Calculated properties

formula & symmetry & system & theory & remark & result \\
\hline
Zn_Al near the a-Al$_{2}$O$_{3}$/a-In$_{3}$GaZn$_{2}$O$_{8}$ interface & - & layer: amorphous Al$_{2}$O$_{3}$, distance from interface 2: 1.2 Å, bonded atoms: 4 O & HSE06 & one site in one model; a metastable level; involves a charge at which the stack's own anions bond to each other; this method missed its lab check; includes rebonding & mass-weighted distortion ΔQ (+1/0) 7.0 amu^½ Å \\
θ-Al2O3 & C2/m & vacancy of Al, on the Al site with 4 O neighbours at a mean 1.77 Å, net spin 1 μB at charge -2 and 0 μB at charge -3 & HISS & an unsure charge correction & total mass-weighted distortion ΔQ (-2/-3) 1.57 amu^½ Å; maximum displacement of any atom between the q = -2 and q = -3 geometries 0.16 angstrom \\
alpha-quartz silica & P3$_{2}$21, #154 & Al substituting for Si neighboring a vacant O site (AlSi–VO), spin magnetic moments of 0 and 1 μB in charge states +1 and 0, respectively, metastable in charge state +1 & r2SCAN & it has rearranged away from the named sites; one charge is never the lowest (negative U) & total mass-weighted distortion ΔQ (+1/0) 9.07 amu^½ Å; maximum displacement of any atom between the q = +1 and q = 0 geometries 1.16 angstrom \\
interstitial O near the interface of Hf0.5Zr0.5O2/SiO2 on Si(001) & - & 0.1 Å into the Si from interface 4, the lower (001) face of Si against SiO2, bonded to 2 Si at charge 0, bonded to 2 Si at charge -2 & HSE06 & one site in one model; one charge is only metastable; the defect moves or rebonds away from this site; not converged with the cell's size; this method missed its lab check; includes rebonding & mass-weighted distortion ΔQ (0/-1) 10.4 amu^½ Å \\
interstitial H near the interface of amorphous SiO2 on β-Ga2O3(010) & - & 0.6 Å into the amorphous SiO2 from interface 2, bonded to 1 O at charge +1, bonded to 1 Ga at charge -1 & HSE06 & one site in one model; this method missed its lab check; includes rebonding & mass-weighted distortion ΔQ (+1/-1) 7.3 amu^½ Å \\
zinc-blende indium phosphide & - & Cr substituting for In (CrIn), N↑ − N↓ equivalent to 2 μB at q = +1 and 3 μB at q = 0 & HISS & may be a broken-symmetry spin state & total mass-weighted distortion ΔQ (+1/0) 2.32 amu^½ Å; maximum displacement of any atom between the q = +1 and q = 0 geometries 0.14 angstrom \\
baddeleyite (zirconium dioxide) & - & Ag substituting for Zr (AgZr), N↑ − N↓ equivalent to 1 μB at q = 0 and 0 μB at q = -1 & HISS & one charge is never the lowest (negative U); the same atoms are lower as another defect & total mass-weighted distortion ΔQ (0/-1) 2.84 amu^½ Å; maximum displacement of any atom between the q = 0 and q = -1 geometries 0.19 angstrom \\
monoclinic hafnia & - & Ba substituting for Hf neighboring a vacant O site (BaHf–VO), at the O site with 3 Hf neighbors (average distance 2.08 Å), spin moment 0 μB in the 0 charge state and 1 μB in the -1 charge state & r2SCAN & - & total mass-weighted distortion ΔQ (0/-1) 4.17 amu^½ Å; maximum displacement of any atom between the q = 0 and q = -1 geometries 0.38 angstrom \\
interstitial H near the interface of GeO2 on Ge(001) & - & 2.5 Å into the Ge from interface 2, bonded to 1 O at charge +1, bonded to 1 Ge at charge -1 & HSE06 & one site in one model; includes a wider rearrangement of the stack; not converged with the cell's size; its depth differs with its charge; this method missed its lab check; includes rebonding & mass-weighted distortion ΔQ (+1/-1) 20.5 amu^½ Å \\
diamond cubic Si & Fd-3m & Bi on Si's site next to interstitial C, net spin 1 μB at charge 0 and 0 μB at charge -1 & DD-r2SCAN & - & total mass-weighted distortion ΔQ (0/-1) 1.04 amu^½ Å; maximum displacement of any atom between the q = 0 and q = -1 geometries 0.10 angstrom \\
zinc-blende GaAs & F-43m & Os on Ga's site, net spin 0 μB at charge +1 and 1 μB at charge 0 & DD-r2SCAN & - & total mass-weighted distortion ΔQ (+1/0) 2.41 amu^½ Å; maximum displacement of any atom between the q = +1 and q = 0 geometries 0.12 angstrom \\
β-gallium(III) oxide & - & P substituting for O (PO), oxygen site having 3 gallium neighbours, mean distance 1.87 Å, excess of spin-up over spin-down worth 1 μB at charge +2 and 0 μB at charge +1, charge +2 relaxed to a metastable form & DD-r2SCAN & one charge is never the lowest (negative U) & total mass-weighted distortion ΔQ (+2/+1) 2.60 amu^½ Å; maximum displacement of any atom between the q = +2 and q = +1 geometries 0.18 angstrom \\
interstitial H near the interface of ZrO2/SiO2 on Si(001) & - & 2.7 Å into the amorphous SiO2 from interface 3, the second interface of SiO2 with ZrO2, bonded to 1 O at charge +1, bonded to 1 Si at charge -1 & HSE06 & one site in one model; this method missed its lab check; includes rebonding & mass-weighted distortion ΔQ (+1/-1) 10.8 amu^½ Å \\
Ge on Si's site near the interface of HfO2/SiO2 on Si(001) & - & 1.2 Å into the amorphous SiO2 from interface 2, the first interface of SiO2 with HfO2, at a site bonded to 4 O & HSE06 & one site in one model; includes a wider rearrangement of the stack; this method missed its lab check; includes rebonding & mass-weighted distortion ΔQ (0/-2) 16.4 amu^½ Å \\
interstitial O near the monoclinic HfO$_{2}$(001)/amorphous SiO$_{2}$ interface & - & 2.3 Å into the monoclinic HfO2 from interface 2, bonded to 3 Hf at charge 0, bonded to 3 Hf at charge -2 & HSE06 & one site in one model; a metastable level; the defect moves or rebonds away from this site; this method missed its lab check; includes rebonding & mass-weighted distortion ΔQ (0/-1) 4.8 amu^½ Å \\
zinc-blende gallium phosphide & - & Sb substituting for Ga (SbGa), N↑ − N↓ equivalent to 0 μB at q = 0 and 1 μB at q = -1 & r2SCAN & one charge would lose its carrier to a band & total mass-weighted distortion ΔQ (0/-1) 4.75 amu^½ Å; maximum displacement of any atom between the q = 0 and q = -1 geometries 0.40 angstrom \\
rhombohedral LAO & - & vacant Al site (VAl), N↑ − N↓ equivalent to 1 μB at q = 0 and 0 μB at q = -1 & HSE06 & the same atoms are lower as another defect; one charge is never the lowest (negative U) & total mass-weighted distortion ΔQ (0/-1) 4.46 amu^½ Å; maximum displacement of any atom between the q = 0 and q = -1 geometries 0.51 angstrom \\
4H-silicon carbide & P6$_{3}$mc, #186 & N substituting for C neighboring a vacant Si site (NC–VSi), C_h–Si_k site pair, total magnetization 1 μ_B (q = 0) and 2 μ_B (q = -1) & HSE06 & may be a broken-symmetry spin state & total mass-weighted distortion ΔQ (0/-1) 0.69 amu^½ Å; maximum displacement of any atom between the q = 0 and q = -1 geometries 0.07 angstrom \\
wurtzite gallium nitride & P6$_{3}$mc, #186 & In substituting for Ga neighboring a vacant Ga site (InGa–VGa), N↑ − N↓ equivalent to 1 μB at q = -2 and 0 μB at q = -3 & r2SCAN & - & total mass-weighted distortion ΔQ (-2/-3) 1.43 amu^½ Å; maximum displacement of any atom between the q = -2 and q = -3 geometries 0.08 angstrom \\
O vacancy in the interfacial region between an amorphous Al$_{2}$O$_{3}$ film and the ZnO(11-20) substrate & - & layer: amorphous Al$_{2}$O$_{3}$, distance from interface 2: 5.3 Å, bonded atoms: 3 Al & HSE06 & one site in one model; one charge is only metastable; a nearby site is lower; a lower state of another sort isn't counted; not converged with the cell's size; a lower structure may be missing; this method missed its lab check; includes rebonding & mass-weighted distortion ΔQ (+2/0) 17.1 amu^½ Å \\
anatase titanium dioxide & I4$_{1}$/amd, #141 & N substituting for O (NO), spin magnetic moments of 1 and 0 μB in charge states +6 and +5, respectively, metastable in charge state +5 & HSE06 & it has rearranged away from the named sites; one charge is never the lowest (negative U); an unsure charge correction & total mass-weighted distortion ΔQ (+6/+5) 3.49 amu^½ Å; maximum displacement of any atom between the q = +6 and q = +5 geometries 0.37 angstrom \\
zircon-type ZrSiO$_{4}$ & - & P substituting for Si (PSi), N↑ − N↓ equivalent to 0 μB at q = +1 and 1 μB at q = 0 & HISS & one charge is never the lowest (negative U) & total mass-weighted distortion ΔQ (+1/0) 1.36 amu^½ Å; maximum displacement of any atom between the q = +1 and q = 0 geometries 0.09 angstrom \\
zinc-blende SiGe & - & vacant Ge site neighboring O in an interstitial position (Va$_{Ge}$–O$_{i}$), chemically ordered alloy, total spin moment of 0 μ_B in the 0 charge state and 1 μ_B in the -1 charge state, with the -1 state in a metastable geometry & HSE06 & - & total mass-weighted distortion ΔQ (0/-1) 3.17 amu^½ Å; maximum displacement of any atom between the q = 0 and q = -1 geometries 0.21 angstrom \\
an O vacancy near the interface of amorphous Al2O3 on SnO(001) & - & 3.8 Å into the amorphous Al2O3 from interface 2, at a site bonded to 3 Al & HSE06+D3(BJ) & one site in one model; one charge is only metastable; a nearby site is lower; a lower state of another sort isn't counted; not converged with the cell's size; a lower structure may be missing; this method missed its lab check; includes rebonding & mass-weighted distortion ΔQ (+2/+1) 19.4 amu^½ Å \\
IGZO & P2/m, #10 & N substituting for O neighboring antisite Zn on the Ga sublattice (NO–ZnGa), ordered cation arrangement, at the O site with 2 Ga and 2 Zn nearest neighbours, mean distance 1.99 Å, net magnetization 2 μB in charge state +2 and 1 μB in charge state +1, metastable structure in charge state +1 & r2SCAN & one charge is never the lowest (negative U) & total mass-weighted distortion ΔQ (+2/+1) 3.27 amu^½ Å; maximum displacement of any atom between the q = +2 and q = +1 geometries 0.20 angstrom \\
CaF2 & Fm-3m & Y on Ca's site, net spin 0 μB at charge +1 and 1 μB at charge 0 & r2SCAN & one charge is never the lowest (negative U) & total mass-weighted distortion ΔQ (+1/0) 2.49 amu^½ Å; maximum displacement of any atom between the q = +1 and q = 0 geometries 0.17 angstrom \\
rutile germania & - & As substituting for Ge (AsGe), N↑ − N↓ equivalent to 1 μB at q = 0 and 0 μB at q = -1 & HSE06 & one charge is never the lowest (negative U) & total mass-weighted distortion ΔQ (0/-1) 1.32 amu^½ Å; maximum displacement of any atom between the q = 0 and q = -1 geometries 0.11 angstrom \\
β-silicon nitride & - & Ti substituting for Si neighboring H in an interstitial position (Ti$_{Si}$–H$_{i}$), spin magnetic moments of 1 and 0 μB in charge states 0 and -1, respectively, metastable in charge state 0 & r2SCAN & - & total mass-weighted distortion ΔQ (0/-1) 2.94 amu^½ Å; maximum displacement of any atom between the q = 0 and q = -1 geometries 1.14 angstrom \\
O_i near the SiO$_{2}$/Si-strained Si$_{0.5}$Ge$_{0.5}$(001) interface & - & 0.1 Å from interface 1 inside Si$_{0.5}$Ge$_{0.5}$, charge-dependent bonding: 2 Si at 0, 2 Si at -2 & HSE06 & one site in one model; one charge is only metastable; its rebonding leaves an atom further out short of a bond; this method missed its lab check; includes rebonding & mass-weighted distortion ΔQ (0/-2) 16.1 amu^½ Å \\
diamond (carbon) & - & Na on a lattice site (NaC), N↑ − N↓ equivalent to 2 μB at q = -1 and 1 μB at q = -2 & HSE06 & the spin is unsure & total mass-weighted distortion ΔQ (-1/-2) 0.76 amu^½ Å; maximum displacement of any atom between the q = -1 and q = -2 geometries 0.13 angstrom \\
wurtzite aluminum nitride & - & S substituting for N neighboring a vacant Al site (SN–VAl), N↑ − N↓ equivalent to 1 μB at q = -1 and 0 μB at q = -2 & HSE06 & - & total mass-weighted distortion ΔQ (-1/-2) 1.24 amu^½ Å; maximum displacement of any atom between the q = -1 and q = -2 geometries 0.12 angstrom \\
cubic indium(III) oxide & - & Sn substituting for In neighboring a vacant In site (SnIn–VIn), at In sites with 6 O neighbors (average 2.18 Å) and 6 O neighbors (average 2.19 Å), spin moment 2 μB in the +2 charge state and 1 μB in the +1 charge state & r2SCAN & one charge would lose its carrier to a band & total mass-weighted distortion ΔQ (+2/+1) 1.94 amu^½ Å; maximum displacement of any atom between the q = +2 and q = +1 geometries 0.10 angstrom \\